When single Nb atom on S-deficient freestanding monolayer 1H-NbS2, one S atom removed from the top surface (at the top of the penetration barrier) is calculated with rev-vdW-DF2, the height above the mid-plane of the sheet is -0.85 Å, the q_Bader(Nb) is 1.44 e, the Hirshfeld-partitioned spin magnetization on Nb is 0.00 μ_B, the total magnetization is 0 μ_B, the nearest-neighbor Nb–S distance is 2.34 Å and the smallest Nb···Nb distance is 2.83 Å.

We ran r2SCAN+rVV10 on single Ga atom on S-deficient freestanding monolayer 1H-WS2, one S atom removed from the top surface (adsorption minimum, atom coming from beneath the sheet) (remark: this method missed its lab check) and found that its height above the mid-plane of the sheet is -3.45 Å.